Within PBEsol on r2SCAN geometries, the shifted antiphase boundary on (110) in SiC (F-43m) (after sliding sideways from the ideal structure) (remark: not checked against measurements) is found to have a fault energy of 1644 mJ/m². The coherent twin boundary on (111) in Al3Sc (Pm-3m) (under 3% compressive strain along the plane's normal, counting the work against that constant stress) was studied in PBEsol on r2SCAN geometries (remark: not checked against measurements), where its fault energy equals 50.8 mJ/m². Within HSE06 on r2SCAN geometries, the (110) antiphase boundary in indium arsenide (#216) (laterally shifted from the ideal geometry, p = 2×10²⁰ cm⁻³) (remark: not checked against measurements; the cell has little or no gap) is found to have a fault energy of 405 mJ/m². The complex stacking fault lying in the (111) plane of Cu3Pd (#221) (1/6[11-2] translation across the fault plane) was studied in RPBE on r2SCAN geometries (remark: the same calculation in r2SCAN missed its lab check), where its fault energy equals 96.4 mJ/m². The antiphase boundary on (110) in GaSb (F-43m) (with 2×10²⁰ free electrons per cm³) was studied in LDA on r2SCAN geometries (remark: not checked against measurements), where its fault energy equals 175 mJ/m². Within LDA on r2SCAN geometries, the (111) antiphase boundary in GaNi3 (#221) (shift vector 1/2[1-10], laterally offset from the ideal fault structure) (remark: the same calculation in r2SCAN missed its lab check) is found to have a fault energy of 72.8 mJ/m². The (111) antiphase boundary in Cu3Pt (#221) (1/2[1-10] translation across the fault plane) was studied in r2SCAN meta-GGA (remark: this method missed its lab check), where its fault energy equals 65.2 mJ/m². The CTB on (111) in carbon (#227) (n = 10×10²⁰ cm⁻³) was studied in r2SCAN meta-GGA (remark: not checked against measurements), where its fault energy equals 157 mJ/m². The four-layer cubic inclusion on (0001) in rhenium (#194) (two-interface total) was studied in PBEsol on r2SCAN geometries (remark: not checked against measurements), where its fault energy equals 521 mJ/m². Within r2SCAN meta-GGA, the (111) coherent twin boundary with an anion twin plane in lead sulfide (#225) (remark: not checked against measurements) is found to have a fault energy of 150 mJ/m². Within LDA on r2SCAN geometries, the (110) SF in molybdenum disilicide (#139) (R = 1/4[1-11], in-plane biaxial strain ε = −2%) (remark: the same calculation in r2SCAN missed its lab check) is found to have a fault energy of 372 mJ/m². The I2 stacking fault on (0001) in GaN (P63mc) (with 2×10²⁰ free holes per cm³) was studied in r2SCAN meta-GGA (remark: not checked against measurements), where its fault energy equals 51.6 mJ/m². Within r2SCAN meta-GGA, the CTB on (111) in gallium arsenide (#216) (rotational twin, 3% compressive strain normal to the plane, including the work against the corresponding constant stress) (remark: not checked against measurements) is found to have a fault energy of 34.8 mJ/m². Within HSE06 on r2SCAN geometries, the prism-plane stacking fault with (11-20) fault plane in beryllium oxide (#186) (1/2[1-101] translation across the fault plane) (remark: not checked against measurements) is found to have a fault energy of 1079 mJ/m². Within r2SCAN meta-GGA, the (0001) I2 intrinsic stacking fault in ruthenium (#194) (remark: not checked against measurements) is found to have a fault energy of 661 mJ/m² and a fault energy before relaxation of 766 mJ/m². The (110) antiphase boundary in boron nitride (#216) (translated parallel to the fault from the ideal position, 10×10²⁰ conduction electrons per cm³) was studied in PBEsol on r2SCAN geometries (remark: not checked against measurements), where its fault energy equals 5811 mJ/m². Within r2SCAN meta-GGA, the (0001) I2 intrinsic stacking fault in zinc oxide (#186) (supercell of reduced length) (remark: this method missed its lab check on alloys) is found to have a fault energy of 67.8 mJ/m². Within PBEsol on r2SCAN geometries, the intrinsic stacking fault on (111) in a random fcc Cu0.5Pt0.5 alloy (without segregation) (remark: the same calculation in r2SCAN missed its lab check) is found to have a fault energy of 141 mJ/m². The extrinsic stacking fault on (111) in Pt (Fm-3m) was studied in RPBE on r2SCAN geometries (remark: not checked against measurements), where its fault energy equals 281 mJ/m². The antiphase boundary on (110) in ZnS (F-43m) (after sliding sideways from the ideal structure, under 3% tensile strain along the plane's normal, counting the work against that constant stress) was studied in LDA on r2SCAN geometries (remark: not checked against measurements), where its fault energy equals 2348 mJ/m². The intrinsic SF on (111) in silicon (#227) (compressed by 3% perpendicular to the plane, with the work term for that constant stress included) was studied in r2SCAN meta-GGA (remark: not checked against measurements), where its fault energy equals 86.8 mJ/m². The intrinsic SF on (111) in lead (#225) was studied in PBEsol on r2SCAN geometries, where its fault energy equals 48.0 mJ/m². Within RPBE on r2SCAN geometries, the (111) SESF in Pt3Ti (#221) (two-layer fault, R = 1/3[-1-12] per layer) (remark: the same calculation in r2SCAN missed its lab check) is found to have a fault energy of -74.4 mJ/m². The CTB on (111) in aluminum (#225) (2% in-plane biaxial compression) was studied in PBEsol on r2SCAN geometries (remark: not checked against measurements), where its fault energy equals 51.2 mJ/m².